{"formula": "Pt2Sn12Ta5Se22", "sg": "P1", "case": "no spin", "xc": "r2SCAN+rVV10", "heat of formation [eV per atom]": -0.58}
{"formula": "tetragonal Al₆KCsO₄N₄", "sg": "P4̄2₁m, tetragonal", "xc": "r2SCAN+rVV10", "volume [Å³ per atom]": 13.2}